* orthorhombic Ti2N2O (#36): GGA-PBE (remark: doubtful) harmonic mean of the directional hole effective masses 1.834 m0
* monoclinic Sn3GeHfSiN8 (#6): GGA-PBEsol (remark: doubtful) harmonic mean of the directional hole effective masses 1.500 m0
* monoclinic H4MnO2BrCl (#8): r²SCAN (remark: not the ground state; doubtful) harmonic mean of the directional hole effective masses 1.673 m0
* chalcopyrite lithium gallium diselenide: LDA harmonic mean of the directional hole effective masses 0.420 m0
* 2H-SnS2 (P-3m1), sheet, 2 layers: PBE+D3(BJ) harmonic mean of the directional hole effective masses 0.451 m0
* rhombohedral CsKSBr3I3 (#160): LDA harmonic mean of the directional hole effective masses 0.761 m0
* orthorhombic NaLiCrO4 (#63): GGA-PBEsol harmonic mean of the directional hole effective masses 2.869 m0
* rhombohedral ordered LiAgCl1.5Br0.5 (#160): GGA-PBEsol harmonic mean of the directional hole effective masses 0.940 m0, G_H 11.25 GPa, Young's modulus (Voigt–Reuss–Hill average) 30.89 GPa, single-crystal elastic constant C11 54.75 GPa, single-crystal elastic constant C12 29.41 GPa